Q: What does optB88-vdW//rev-vdW-DF2 give for Pt(acac)2 adsorbed on Si-terminated PtSi(011) (axes b < a < c) (acac: acetylacetonate) (remark: the same calculation in rev-vdW-DF2 missed its lab check on binding energies)?
A: The adsorption Gibbs free energy ΔG_ads(T, p) at T = 200 °C and p = 10 Pa, harmonic approximation is -0.93 eV, the adsorption Gibbs free energy ΔG_ads(T, p) at T = 300 °C and p = 10 Pa, harmonic approximation is -0.64 eV and the adsorption Gibbs free energy ΔG_ads(T, p) at T = 400 °C and p = 10 Pa, harmonic approximation is -0.36 eV.

Task: estimate the PBEsol on r2SCAN geometries result for Sn impurity in Ti5Si3 (pentatitanium trisilicide) (#193) (Δμ_i ≤ 0 and vacancy E_f ≥ 0 as the only bounds on the rich limits, no limits from other compounds) (remark: the same calculation in r2SCAN missed its lab check; this route is in doubt).
Answer: equilibrium E_a for Ti-vacancy-assisted diffusion from the ground-state site, Ti-rich 7.94 eV and equilibrium activation energy for diffusion by the Ti vacancy mechanism, relative to its most stable site (Si-rich limit) 3.91 eV

Task: estimate the DFT-PBEsol result for non-polar orthorhombic (Pbcn) HfO2 with Al on 12.5% of the cation sites and compensating vacancies on 3.12% of the O sites, with the dopants filling adjacent cation planes in turn, normal to the polar phase's b axis (fully relaxed Hf28Al4O62 supercell) (remark: not checked against measurements).
Answer: energy relative to the polar orthorhombic Pca2_1 phase 61.1 meV per formula unit

Task: estimate the transition-state theory on rev-vdW-DF2//r2SCAN+rVV10 result for the reaction aniline → C6H6N* + H* (by C-H scission) on Ir(111) (clean surface) (lateral cell area 1.02 nm², under 10 Pa of gas) (remark: this method missed its lab check on sticking probabilities; assumes that the H is carried off; with estimated vibrations).
Answer: log10 of the site-normalised net rate (s⁻¹) at 150 °C, parallel reactions not considered 0.3, log10 of the site-normalised net rate (s⁻¹) at 250 °C, parallel reactions not considered 3.0, log10 of the site-normalised net rate (s⁻¹) at 350 °C, parallel reactions not considered 4.2 and log10 of the site-normalised net rate (s⁻¹) at 450 °C, parallel reactions not considered 4.3

Task: estimate the ωB97M-V//ωB97X-D3(BJ) result for the reaction SiHClBrI(g) + e⁻ → SiHClBr⁺(g) + I(g) + 2e⁻ (remark: not checked against measurements).
Answer: reaction threshold energy from thermochemistry at 0 K 10.69 eV

Q: What does RPBE ΔSCF on r2SCAN+rVV10 geometries give for a surface Mo atom (bonded to O and 10 Mo, and to C of the adsorbate; 1.1 Å below the adsorbate-free surface's top heavy atom; one of 2 alike) beside reacted GaMe3 (split into C2H6Ga (on O) and CH3 (on Mo)) on O-covered Mo(110) (0.50 ML, threefold sites, 2×1) (surface coverage 0.89 nm⁻²) (remark: its lab check passed, but had no case like this; other products may be lower)?
A: The molybdenum 3d5/2 electron binding energy below the Fermi level after calibration against a single experimental peak is 228.11 eV and the ΔE_B(Mo 3d5/2) relative to the substrate line is 0.22 eV.

Task: estimate the DD-PBE0 on HSE06 geometries result for Sn on Si's site next to a vacancy of O in α-quartz SiO2 (P3221) (charge +1, spin 1/2, about C1 symmetry, nucleus: Si with 4 O at 1.60 to 1.62 Å, 3.29 Å from the atom with the most spin) (remark: this charge is never the stable one; the isotropic part lacks core polarization).
Answer: isotropic hyperfine constant a(²⁹Si) -16.0 MHz and ²⁹Si anisotropic hyperfine parameter b (with A∥ = a + 2b) -1.78 MHz

Q: What does ωB97X-D3(BJ) give for the gas-phase silylation Nb(CH3)3Cl2 + SiH4 → Nb(SiH3)(CH3)2Cl2 + CH4?
A: The reacting Nb-C bond length in reactant 1 is 2.13 Å, the Mayer bond order (MBO) of the reactive Nb–C bond in the first reactant is 1.13, the q_Hirshfeld(Nb) in the first reactant is 0.79 e, the H–Si interatomic distance for the bond undergoing reaction in the second reactant is 1.48 Å and the H–Si Mayer bond order in the second reactant (reacting bond) is 0.96.

Q: What does DFT-r2SCAN give for an O atom (neighbours Ga at 1.78 Å (which has 4 O), Zn at 1.92 Å (4 O), Zn at 1.94 Å (3 O); 2.42 Å from the defect) at an O vacancy holding two H (charge +1; as two H on metals; the missing O was bonded to 1 In and 3 Zn; nearest metals Zn at 1.8 Å, In at 2.0 Å, Zn at 2.1 Å, Zn at 3.0 Å and Zn at 3.1 Å) in amorphous InGaZnO4 of low density (4.75 g/cm³) (remark: a learned potential made the glass; the structure isn't a minimum in HSE06; this form is never the stable one in HSE06)?
A: The s-projected atomic spin population (PAW sphere) is 0.004 electrons and the l = 1 projected spin population in the atom's PAW augmentation sphere is 0.109 electrons.

Task: estimate the rev-vdW-DF2 result for the decomposition of *CNC(CH2)NC to *CH2CNC and *CN on CH-modified Ru(0001) (CH coverage 7.9 nm⁻²) (slab area 1.02 × 10⁻¹⁴ cm² per cell) (remark: not checked against measurements; the layer rearranges into a lower form than its reference; the layer has a lower arrangement that the search missed).
Answer: reaction energy for separately adsorbed reactants and products 0.19 eV

Task: estimate the PBE0-D4//rev-vdW-DF2 result for solid Sn(C7H5O2)(Me)3 (C7H5O2 has SMILES O=c1cccccc1[O-]) (molecular crystal, space group P21/c, 4 formula units per primitive cell) (remark: the same calculation in rev-vdW-DF2 missed its lab check on differences between like compounds).
Answer: ΔE_sub (static, no vibrations) 96.4 kJ mol⁻¹, enthalpy of sublimation at 298 K, estimated as the static sublimation energy minus 2RT 91.4 kJ mol⁻¹ and D4 vdW part of the vibrationless sublimation energy 102.9 kJ mol⁻¹

Task: estimate the r2SCAN with semicore states result for an O atom (bonded to 2 In and 1 Zn at 1.92 to 2.07 Å) in a-InZnO (In:Zn = 5:1) (defect-free, melt-quenched sample 1) (remark: such values missed their lab check; a learned potential made the glass; the sign means little, as η is near 1).
Answer: ¹⁷O quadrupole coupling C_Q (eQV_zz/h) 4.62 MHz

Task: estimate the r2SCAN-D4//PBE0-D3(BJ) result for the gas-phase reaction Zn(C2H5)(acac) → Zn(C2H5)(CH3) + CH3C(O)CHCO (acac: acetylacetonate) (remark: not checked against measurements).
Answer: ΔH_rxn at 298 K 225.2 kJ mol⁻¹

Task: estimate the rev-vdW-DF2 result for CH2C(CH2)NH2 adsorbed on Ni-terminated δ-Ni2Si(100) (axes b < a < c).
Answer: net QTAIM charge on the adsorbate -0.17 e, work function change upon adsorption at one adsorbate per 1.05 nm² -1.05 eV and largest harmonic frequency of the adsorbed species 3439 1/cm

Task: estimate the PBE0-D3(BJ) result for the gas-phase reaction Ag(acac) → Ag + acac (acac: acetylacetonato) (remark: not checked against measurements).
Answer: bond dissociation enthalpy at 298 K 219.8 kJ mol⁻¹ and molar reaction entropy Δ_rS_m at 298 K and 1 bar 141 J/(mol K)

Q: What does r2SCAN+rVV10//rev-vdW-DF2 give for HN(CH3)2 adsorbed on the Ni/Si-terminated NiSi(111) surface (remark: the same calculation in rev-vdW-DF2 missed its lab check)?
A: The energy of adsorption (negative = exothermic) is -1.77 eV and the formation energy relative to CH4(g), NH3(g) and H2(g) is 0.34 eV.